DFT results

Formula  System  Method  Remark  Defect energy offset between the two domains, magnitude [eV]
Al substituting for Hf at the 180° domain wall on (010) in ferroelectric orthorhombic (Pca2_1) Hf0.5Zr0.5O2  tetragonal pattern kept, polar layers in register, cation planes ordered alternately along c, -1% biaxial strain transverse to the polar axis, charge -1, defect at (0, 0, 0) (non-polar parent cell), 1 defect per 53 Å² of wall  HSE06 on r2SCAN+rVV10 geometries  not checked against measurements; uncorrected for its images' field, which can attract the wall  0.000
Al substituting for Hf at the 180° domain wall on (010) in ferroelectric orthorhombic (Pca2_1) HfO2  tetragonal pattern not reversed, polar layers in register, biaxially strained -1% across the polar axis, charge -1, defect at (0, 0, 0) of the non-polar parent's unit cell, 53 Å² of wall per defect  PBEsol on r2SCAN+rVV10 geometries  not checked against measurements; uncorrected for its images' field, which can attract the wall  0.000
N substituting for O at the 180° domain wall on (010) in ferroelectric orthorhombic (Pca2_1) ZrO2  tetragonal mode in phase across the wall, in-register polar layers, -1 charge state, defect position (0.25, 0.75, 0.25) in nonpolar parent cell units, O site of coordination number 3, one defect every 54 Å² of wall  r2SCAN+rVV10  not checked against measurements; uncorrected for its images' field, which can attract the wall  0.001